Relaxed structures from a DFT study of the reaction MoH2Cp2* → MoH2(Cp)* + (Cp)* on Si-terminated tetragonal MoSi2(112) precovered with 19.4 Mo per nm²

They can include metastable forms and reference structures, such as a clean host or a free molecule. Learned potentials proposed many of the starting structures, and made any amorphous part.

A slab (Mo64Si80), relaxed in rev-vdW-DF2 with the first 64 atoms held:
144
Lattice="12.8556 0 0 -0.0108 12.8556 0 0 0 27.5" pbc="T T F"
Si 0.033 0.033 6
Si 6.461 0.033 6
Si 3.244 3.247 6
Si 9.672 3.247 6
Si 0.028 6.461 6
Si 6.456 6.461 6
Si 3.239 9.675 6
Si 9.667 9.675 6
Si 4.03 0.817 6.673
Si 10.458 0.817 6.673
Si 0.814 4.031 6.673
Si 7.242 4.031 6.673
Si 4.025 7.245 6.673
Si 10.453 7.245 6.673
Si 0.808 10.459 6.673
Si 7.236 10.459 6.673
Mo 1.63 1.631 7.321
Mo 8.058 1.631 7.321
Mo 4.841 4.845 7.321
Mo 11.269 4.845 7.321
Mo 1.624 8.059 7.321
Mo 8.052 8.059 7.321
Mo 4.836 11.273 7.321
Mo 11.263 11.273 7.321
Si 5.657 2.445 7.968
Si 12.085 2.445 7.968
Si 2.44 5.659 7.968
Si 8.868 5.659 7.968
Si 5.652 8.873 7.968
Si 12.079 8.873 7.968
Si 2.435 12.087 7.968
Si 8.863 12.087 7.968
Si 0.015 0.015 8.641
Si 6.443 0.015 8.641
Si 3.226 3.229 8.641
Si 9.654 3.229 8.641
Si 0.01 6.443 8.641
Si 6.438 6.443 8.641
Si 3.221 9.657 8.641
Si 9.649 9.657 8.641
Mo 4.042 0.829 9.289
Mo 10.47 0.829 9.289
Mo 0.826 4.043 9.289
Mo 7.253 4.043 9.289
Mo 4.037 7.257 9.289
Mo 10.465 7.257 9.289
Mo 0.82 10.471 9.289
Mo 7.248 10.471 9.289
Si 1.642 1.643 9.937
Si 8.069 1.643 9.937
Si 4.853 4.857 9.937
Si 11.281 4.857 9.937
Si 1.636 8.071 9.937
Si 8.064 8.071 9.937
Si 4.847 11.285 9.937
Si 11.275 11.285 9.937
Si 5.639 2.427 10.609
Si 12.066 2.427 10.609
Si 2.422 5.641 10.609
Si 8.85 5.641 10.609
Si 5.633 8.855 10.609
Si 12.061 8.855 10.609
Si 2.417 12.069 10.609
Si 8.845 12.069 10.609
Mo 0.024 0.025 11.265
Mo 6.453 0.024 11.265
Mo 3.236 3.238 11.265
Mo 9.663 3.239 11.265
Mo 0.019 6.452 11.265
Mo 6.446 6.453 11.266
Mo 3.23 9.667 11.266
Mo 9.659 9.666 11.265
Si 4.055 0.829 11.937
Si 10.47 0.842 11.936
Si 0.838 4.043 11.937
Si 7.253 4.055 11.937
Si 4.037 7.269 11.936
Si 10.477 7.257 11.937
Si 0.82 10.483 11.937
Si 7.26 10.471 11.937
Si 1.63 1.61 12.548
Si 8.037 1.632 12.549
Si 4.82 4.846 12.548
Si 11.269 4.824 12.548
Si 8.052 8.038 12.549
Si 1.603 8.059 12.549
Si 4.836 11.252 12.548
Si 11.243 11.273 12.549
Mo 5.631 2.434 13.226
Mo 12.073 2.419 13.225
Mo 2.415 5.648 13.226
Mo 8.857 5.634 13.226
Mo 5.64 8.847 13.226
Mo 12.053 8.862 13.226
Mo 2.424 12.061 13.226
Mo 8.837 12.076 13.226
Si 12.841 0.046 13.921
Si 3.256 3.2 13.92
Si 9.624 3.259 13.92
Si 0.04 6.413 13.92
Si 6.408 6.473 13.92
Si 9.679 9.628 13.92
Si 3.192 9.687 13.92
Si 6.463 12.842 13.92
Si 4.105 0.726 14.684
Si 10.367 0.891 14.684
Si 0.888 3.94 14.684
Si 7.15 4.106 14.685
Si 10.528 7.154 14.685
Si 3.934 7.32 14.684
Si 7.312 10.368 14.684
Si 0.717 10.533 14.684
Mo 1.703 1.465 15.111
Mo 7.891 1.705 15.111
Mo 11.342 4.678 15.11
Mo 4.674 4.918 15.111
Mo 8.125 7.892 15.111
Mo 1.458 8.132 15.111
Mo 4.91 11.106 15.11
Mo 11.097 11.345 15.111
Mo 12.255 2.178 16.107
Mo 5.391 2.615 16.108
Mo 9.039 5.393 16.108
Mo 2.173 5.829 16.108
Mo 5.822 8.607 16.108
Mo 11.814 9.042 16.11
Mo 2.606 11.82 16.107
Mo 8.597 12.257 16.108
Mo 5.847 0.244 16.649
Mo 9.883 2.636 16.649
Mo 2.634 3.458 16.649
Mo 12.272 6.671 16.65
Mo 3.451 9.064 16.649
Mo 9.056 9.887 16.65
Mo 0.234 12.277 16.649
Mo 6.668 5.851 16.65
Mo 10.774 0.121 17.263
Mo 3.331 1.132 17.263
Mo 7.557 3.336 17.263
Mo 0.116 4.346 17.262
Mo 4.342 6.546 17.262
Mo 9.753 7.56 17.262
Mo 1.125 9.762 17.263
Mo 6.539 10.774 17.264
